Q: What does DFT (PBEsol) give for YInGa4Al2N8 in Pm, monoclinic (+2.4% strain applied along the [100] axis)?
A: The d_max from Y to its first coordination shell is 2.229 angstrom and the mean transverse normal strain is -0.689 %.

Q: What does DFT (PBEsol) give for YSc2In3N6 in C2/m, monoclinic (+0.8% strain applied along the [010] axis)?
A: The d_max from Y to its first coordination shell is 2.402 angstrom and the mean transverse normal strain is -0.207 %.

Task: estimate the DFT (PBEsol) result for YSc2Al3N6 in C2/m, monoclinic (+1% isotropic strain within the (001) plane).
Answer: d_max from Y to its first coordination shell 2.302 angstrom and (001) out-of-plane strain -0.416 %

Task: estimate the DFT (PBE) result for YHf2Ta in Pmm2, orthorhombic (-1.6% isotropic strain within the (001) plane).
Answer: d_max from Y to its first coordination shell 3.331 angstrom and (001) out-of-plane strain 1.500 %

Q: What does DFT (PBEsol) give for YScInN3 in Imm2?
A: The d_max from Y to its first coordination shell is 2.373 angstrom.

Q: What does DFT (PBE) give for YSc2N3 in Immm, orthorhombic (at 8 GPa)?
A: The d_max from Y to its first coordination shell is 2.357 angstrom and the volume change is -3.989 %.

Q: What does DFT (PBE) give for Y2Fe5Ni5 in Amm2, orthorhombic (+3% isotropic strain within the (001) plane)?
A: The d_max from Y to its first coordination shell is 3.249 angstrom and the (001) out-of-plane strain is -2.674 %.

Q: What does DFT (PBE) give for Y2TaNbO8 in C222, orthorhombic (-1.2% strain applied along the [001] axis)?
A: The d_max from Y to its first coordination shell is 2.163 angstrom and the mean transverse normal strain is 0.501 %.

Task: estimate the DFT (r2SCAN) result for In2GaYN4 in Pm, monoclinic (at 6 GPa).
Answer: d_max from Y to its first coordination shell 2.280 angstrom and volume change -3.919 %

Q: What does DFT (PBE) give for YInGa4N6 in Cm (+1.2% biaxial strain in the (010) plane)?
A: The d_max from Y to its first coordination shell is 2.331 angstrom and the (010) out-of-plane strain is -0.955 %.

Q: What does DFT (r2SCAN) give for Y6ScInN8 in C2/m, monoclinic (+4.5% strain applied along the [100] axis)?
A: The d_max from Y to its first coordination shell is 2.492 angstrom and the mean transverse normal strain is -0.763 %.

Q: What does DFT (PBEsol) give for La2YTaO7 in Cmmm, orthorhombic (at 7.5 GPa)?
A: The d_max from Y to its first coordination shell is 2.520 angstrom and the volume change is -4.830 %.

Q: What does DFT (PBE) give for YSc2AlN4 in C2/m, monoclinic (+1% isotropic strain within the (100) plane)?
A: The d_max from Y to its first coordination shell is 2.362 angstrom and the (100) out-of-plane strain is -0.467 %.

Task: estimate the DFT (r2SCAN) result for YCrO3 in Pnma (-2% biaxial strain in the (100) plane) (remark: not the ground state).
Answer: d_max from Y to its first coordination shell 2.585 angstrom and (100) out-of-plane strain 1.779 %